Calculated properties

At the r2SCAN with HSE06's shift level, amorphous Al0.6Si0.23Ta0.17O1.785 (remark: a learned potential made the glass) shows a calculated E_Tauc of 5.139 eV and a n(633 nm) of 1.723.

At the r2SCAN+rVV10 level, amorphous B0.58Al0.2Ti0.12Si0.1O1.61 (remark: a learned potential made the glass) shows a mass per unit volume of 2.360 g/cm^3, a Young's modulus of elasticity of 51.550 GPa, an average cation coordination number of 3.662, a mean bond distance of 1.582 Å and an energy of formation of -2.780 eV per atom.

At the r2SCAN+rVV10 level, amorphous Hf0.68Si0.21La0.11O1.945 (remark: a learned potential made the glass) shows a mass per unit volume of 7.519 g/cm^3, a Young's modulus of elasticity of 115.979 GPa, an average cation coordination number of 5.921, a mean bond distance of 2.093 Å and an energy of formation of -3.565 eV per atom.

At the r2SCAN with HSE06's shift level, amorphous Si39H35C26 at 1.929 g/cm³ (remark: a learned potential made the glass; this method failed a lab check: refractive index) shows a n(633 nm) of 2.287.

At the r2SCAN+rVV10 level, amorphous As29In17Se54 (remark: a learned potential made the glass) shows a volumetric mass density of 4.94 g/cm^3.

At the r2SCAN+rVV10 level, amorphous As29Se53Te18 (remark: a learned potential made the glass) shows a constant-volume specific heat (harmonic approximation, 500 K) of 0.284 J g⁻¹ K⁻¹ and a constant-volume specific heat (harmonic approximation, 600 K) of 0.285 J g⁻¹ K⁻¹.

At the r²SCAN level, amorphous Si0.7B0.24Zr0.06OxNy (N/(N+O) = 0.22) (remark: a learned potential made the glass) shows an εs of 4.846.

At the r2SCAN+rVV10 level, amorphous Zr0.39Ti0.35Si0.26O2 (remark: a learned potential made the glass) shows an average BEC of O of -2.32 e, an average BEC of Si of 3.77 e, an average BEC of Ti of 4.64 e and an average BEC of Zr of 5.16 e.

At the r2SCAN+rVV10 level, amorphous Ga8In20S66Se6 (remark: a learned potential made the glass; its conductivities tend to be high) shows a Cahill-Pohl lower limit to the thermal conductivity at 300 K of 0.42 W/mK, a high-temperature k_min from the Cahill model of 0.43 W/mK, a longitudinal acoustic velocity of 3.19 km/s and a shear wave speed of 1.76 km/s.

At the r2SCAN+rVV10 level, amorphous Ge28Sb36Se36 (remark: a learned potential made the glass; its conductivities tend to be high) shows a Cahill-Pohl lower limit to the thermal conductivity at 300 K of 0.33 W/mK, a high-temperature k_min from the Cahill model of 0.33 W/mK, a longitudinal acoustic velocity of 2.68 km/s and a shear wave speed of 1.49 km/s.

According to r²SCAN, amorphous Fe20Mo26Si17W37 (remark: a learned potential made the glass; some cells are partly ordered) has a constant-volume specific heat (harmonic approximation, 500 K) of 0.222 J g⁻¹ K⁻¹ and a constant-volume specific heat (harmonic approximation, 600 K) of 0.224 J g⁻¹ K⁻¹.

At the r2SCAN+rVV10 level, amorphous Al79Sr21 oxide (remark: a learned potential made the glass) shows a constant-volume specific heat (harmonic approximation, 500 K) of 0.816 J g⁻¹ K⁻¹ and a constant-volume specific heat (harmonic approximation, 600 K) of 0.855 J g⁻¹ K⁻¹.

According to r²SCAN, amorphous Co75Ga6Hf19 (remark: a learned potential made the glass) has a volumetric mass density of 10.6 g/cm^3.

At the r2SCAN+rVV10 level, amorphous As16Ge15Te69 (remark: a learned potential made the glass; this method failed its lab check; its conductivities tend to be low) shows a 600 K thermal conductivity by the Allen-Feldman (AF) method of 0.129 W/mK.

According to r²SCAN, amorphous Si0.8La0.2OxNy (N/(N+O) = 0.62) (remark: a learned potential made the glass) has an εs of 11.980.

At the r2SCAN+rVV10 level, amorphous As17Se83 (remark: a learned potential made the glass) shows a constant-volume specific heat (harmonic approximation, 100 K) of 0.229 J g⁻¹ K⁻¹, a constant-volume specific heat (harmonic approximation, 150 K) of 0.269 J g⁻¹ K⁻¹, a constant-volume specific heat (harmonic approximation, 200 K) of 0.288 J g⁻¹ K⁻¹, a constant-volume specific heat (harmonic approximation, 250 K) of 0.298 J g⁻¹ K⁻¹, a constant-volume specific heat (harmonic approximation, 300 K) of 0.304 J g⁻¹ K⁻¹ and a constant-volume specific heat (harmonic approximation, 400 K) of 0.310 J g⁻¹ K⁻¹.